First-principles data

Task: estimate the HSE06 at r2SCAN's lattice result for Sr on the Zr site paired with Cl on the O site in monoclinic zirconium(IV) oxide (P21/c, no. 14) (C1-symmetric defect at the 3-fold O site, q = +3).
Answer: average Cl–O bond length (2 bonds of the defect Cl, 72-site supercell, single k-point) 1.621 angstrom